Task: estimate the r2SCAN meta-GGA result for rhombohedral Ta$_{2}$Cr$_{3}$Fe (R-3m) (remark: doubtful).
Answer: volume 13.6 Å³/atom